First-principles data

Formula  Space group  Case  Functional  Remark  Result
21R-SiC  -  Na_Si defect (site 6 of 7), 14.3% Na-doped  LDA  doubtful: the cells may differ in a second way, such as a distortion that only some of them made, so their differences needn't come from the stated change  theoretical energy gap between occupied and unoccupied states 0.000 eV
CaAu2Al  P63/mmc  Ni substituting for Au, 6.25% Ni  MS1  -  density of states within about 0.4 eV of the Fermi energy 0.385 states/eV per atom